{"compound": "NbVO4", "space_group": "Pmn2_1", "system": "m/n superlattice, m = 2, n = 2", "method": "PBEsol", "mean interatomic distance between niobium and its 6 nearest neighbouring atoms [Å]": 2.008}
{"compound": "Sc2AlGaO6", "space_group": "R3", "method": "MACE-MPA-0 (machine-learned potential)", "K0 [GPa]": 175}
{"compound": "TaNbCN", "space_group": "P321", "system": "m/n superlattice, m = 1, n = 1", "method": "PBEsol", "crystal density [g/cm3]": 10.76, "mean nearest-neighbour (NN) spacing [Å]": 2.098, "lattice parameter a [Å]": 5.228, "unit cell dimension c [Å]": 5.866, "mean interatomic distance between nitrogen and its 5 nearest neighbouring atoms [Å]": 2.160, "mean interatomic distance between carbon and its 5 nearest neighbouring atoms [Å]": 2.146}
{"compound": "In2Al2AsSb3", "space_group": "Pmm2", "method": "PBE", "formation energy from the elements [eV per atom]": -0.17}
{"compound": "vanadium ditelluride", "system": "sheet, 2L, θ = 180°, Te atop V", "method": "rev-vdW-DF2", "work function Φ [eV]": 5.20}
{"compound": "Cd2Pb2SSeTe2", "space_group": "P1", "system": "m/n superlattice, m = 2, n = 2", "method": "MACE-MPA-0 (machine-learned potential)", "formation energy from the elements [eV per atom]": -0.44}
{"compound": "Cu3TeSe", "space_group": "Pm", "system": "m/n superlattice, m = 2, n = 2", "method": "PBE", "density of states within about 0.4 eV of the Fermi energy [states/eV per atom]": 0.424}
{"compound": "Al3PSb2", "space_group": "Imm2", "method": "r2SCAN", "atomic volume [Å3/atom]": 26.2}
{"compound": "MgZnO2", "space_group": "P-4m2", "method": "PBEsol", "lattice parameter a [Å]": 3.252, "unit cell dimension c [Å]": 4.482, "crystal density [g/cm3]": 4.264, "mean nearest-neighbour (NN) spacing [Å]": 1.971, "mean interatomic distance between zinc and its 4 nearest neighbouring atoms [Å]": 1.982}
{"compound": "Ag3Au3InSn", "space_group": "P-6m2", "system": "m/n superlattice, m = 1, n = 1", "method": "PET-OMAD-S (machine-learned potential)", "elastic stiffness coefficient c44 [GPa]": 24.92, "highest Γ-point phonon frequency of the simulation cell [cm-1]": 158.5, "polycrystalline Poisson's ratio ν (Hill average)": 0.410, "polycrystalline longitudinal elastic wave velocity vl [km s⁻¹]": 3.178, "speed of sound (shear waves, polycrystal) [km s⁻¹]": 1.239, "Debye temperature from elastic constants [K]": 159.3}
{"compound": "B2S2Te", "system": "sheet, two layers, turned 180°, S over S", "method": "revPBE+D3(BJ)", "work function Φ [eV]": 3.61}
{"compound": "SrLaPd4Ge4", "space_group": "Pmmn", "system": "m/n superlattice, m = 2, n = 2", "method": "r2SCAN", "atomic volume [Å3/atom]": 19.7}
{"compound": "indium(III) telluride", "system": "sheet, bilayer, one layer rotated by 180°, Te directly above Te", "method": "PBE+D3(BJ)", "density of states within about 0.2 eV of the Fermi energy [states/eV per atom]": 0.437, "binding energy per unit area between the two layers [J m⁻²]": 0.219}
{"compound": "Ga2SeS", "system": "sheet, two layers, parallel, S over Se", "method": "PBE+D3(BJ)", "lattice parameter a [Å]": 3.677, "mean nearest-neighbour (NN) spacing [Å]": 2.409, "thickness t measured between outermost atomic centres [Å]": 13.17, "center-to-center interlayer distance [Å]": 8.443}
{"compound": "TiHfS4", "space_group": "Cmmm", "method": "PET-OMAD-S (machine-learned potential)", "atomic volume [Å3/atom]": 20.5}
{"compound": "Cu6GaSn", "space_group": "P-6m2", "system": "m/n superlattice, m = 1, n = 1", "method": "PBE", "formation energy from the elements [eV per atom]": -0.03}
{"compound": "WMoSe4", "space_group": "P-6m2", "method": "rev-vdW-DF2", "atomic volume [Å3/atom]": 21.0}
{"compound": "TiTaSi4", "space_group": "F222", "method": "PBE", "density of states within about 0.4 eV of the Fermi energy [states/eV per atom]": 0.287}
{"compound": "Nb2Mo2W2IrPt", "space_group": "P1", "system": "m/n superlattice, m = 2, n = 2", "method": "PET-OMat-S (machine-learned potential)", "shear modulus (VRH average) [GPa]": 95.09, "polycrystalline Young's modulus (Hill) [GPa]": 253.0, "highest Γ-point phonon frequency of the simulation cell [cm-1]": 297.0, "polycrystalline Poisson's ratio ν (Hill average)": 0.330, "polycrystalline longitudinal elastic wave velocity vl [km s⁻¹]": 5.102, "speed of sound (shear waves, polycrystal) [km s⁻¹]": 2.568}
{"compound": "CsSnICl2", "space_group": "P4/mmm", "method": "RPBE", "hole conductivity effective mass (directional harmonic mean) [mₑ]": 0.075}
{"compound": "Sb2Se2Te", "system": "sheet, 2L, θ = 180°, Se atop Te", "method": "r2SCAN+D3(BJ)", "binding energy per unit area between the two layers [J m⁻²]": 0.323}
{"compound": "tetragonal barium peroxide", "space_group": "I4/mmm", "method": "PBE+D3", "effective mass of electrons [mₑ]": 0.56}
{"compound": "Sn2Pb2S2SeTe", "space_group": "Pm", "system": "4 + 4 superlattice", "method": "PET-OMat-S (machine-learned potential)", "atomic volume [Å3/atom]": 30.2}
{"compound": "HfTiZr2N4", "space_group": "Pmm2", "system": "1 + 1 superlattice", "method": "PBE", "formation energy from the elements [eV per atom]": -1.73}